DFT results

a thermal average over PBEsol's bands (fitted to HSE06's, with spin-orbit coupling) gives copper aluminum disulfide [P-4m2, tetragonal] (carriers: holes) a hole transport effective mass m*_σ from HSE06 bands of 1.118 m0. a thermal average over PBEsol's bands (fitted to HSE06's, with spin-orbit coupling) predicts that sulvanite-type copper niobium sulfide has a hole transport effective mass m*_σ from HSE06 bands of 0.985 m0. a thermal average over PBEsol's bands (fitted to HSE06's, with spin-orbit coupling) gives spinel MgSc2Se4 [Fd-3m] a hole transport effective mass m*_σ from HSE06 bands of 0.756 m0. a thermal average over PBEsol's bands (fitted to HSE06's, with spin-orbit coupling) predicts that AgGaSe4Zn2 [I-42m, tetragonal] has a hole transport effective mass m*_σ from HSE06 bands of 0.761 m0. a thermal average over PBEsol's bands (fitted to HSE06's, with spin-orbit coupling) predicts that rock-salt strontium polonide has a hole transport effective mass m*_σ from HSE06 bands of 0.397 m0. a thermal average over PBEsol's bands (fitted to HSE06's, with spin-orbit coupling) gives Ag2CsKTe2 [P-3m1, trigonal] a hole transport effective mass m*_σ from HSE06 bands of 0.221 m0. a thermal average over PBEsol's bands (fitted to HSE06's) predicts that Ge2S3 [Pnma] has a hole transport effective mass m*_σ from HSE06 bands of 0.734 m0. a thermal average over PBEsol's bands (fitted to HSE06's, with spin-orbit coupling) gives spinel magnesium indium sulfide a hole transport effective mass m*_σ from HSE06 bands of 2.026 m0.